First-principles data

At the HSE06-D3(BJ)//r2SCAN+rVV10 level, the etch step Cl2(g) → Cl (held as an anion, near the surface but with no covalent bond to it) + Cl (on the site's own Si and its neighbour Si), with the surface's Si-Si (the named bond) parted (the first reaction of Cl2 near the Si-Si dimer bond of (*Ge)2(*SiCl)SiCl; Ge in place of two of the site's Si neighbours) on Si(100)-(2×1), with one Cl on each dimer atom (1.18 nm² cell) (remark: not checked against measurements) shows an adsorption energy before reaction (negative if bound) of -0.20 eV and a reaction energy (from the separated reactants to the product) of -0.01 eV.
At the HSE06-D3(BJ)//r2SCAN+rVV10 level, the etch step (*O)SiF3 + MeOH(g) → *OH + SiF3(OCH3)(g) (MeOH breaking the last Si-O back bond; once the site has reacted with 2 HF) on (101) surface of α-cristobalite SiO2 with a single-silanol density of 4.9 nm⁻² (simulation box with 1.63 nm² in-plane area) (remark: not checked against measurements) shows an adsorption energy before reaction (negative if bound) of -0.74 eV, a reaction energy (from the separated reactants to the separated products) of 0.28 eV, a reaction energy (from the separated reactants to the separated products, at the best site found) of 0.19 eV, a reaction energy (from the separated reactants to the adsorbed products, before desorption) of -0.35 eV and a desorption energy of the gaseous product of 0.63 eV.
According to HSE06-D3(BJ)//r2SCAN+rVV10, the etch step (*GeF)(*Si)2SiF + HF(g) → (*Si)2SiF2 + *GeHF (HF breaking the Si-Ge dimer bond) on dimerized Si0.5Ge0.5(100)-(2×1) with all dimer atoms singly capped by fluorine (reactant geometry at Si: r(Si–F) = 1.60, r(Si–Si) = 2.35 and 2.36, r(Si–Ge) = 2.47 Å, scissile bond 2.47 Å, A_cell = 1.22 nm²) (remark: not checked against measurements; one random arrangement of the alloy) has an adsorption energy before reaction (negative if bound) of -0.36 eV and a reaction energy (from the separated reactants to the product) of -1.51 eV.